Computed values

Hg<sub>0.625</sub>Mg<sub>0.375</sub>Te/Cd<sub>0.6875</sub>Mg<sub>0.3125</sub>Se<sub>0.1875</sub>Te<sub>0.8125</sub> heterojunction grown on CdTe(001) by HSE06+SOC => conduction band offset ΔE<sub>c</sub> (positive if lower in Hg<sub>0.625</sub>Mg<sub>0.375</sub>Te) 0.506 eV, valence band offset ΔE<sub>v</sub> (positive if lower in Cd<sub>0.6875</sub>Mg<sub>0.3125</sub>Se<sub>0.1875</sub>Te<sub>0.8125</sub>) 0.304 eV, computed energy gap of Hg<sub>0.625</sub>Mg<sub>0.375</sub>Te 0.767 eV, computed energy gap of Cd<sub>0.6875</sub>Mg<sub>0.3125</sub>Se<sub>0.1875</sub>Te<sub>0.8125</sub> 1.578 eV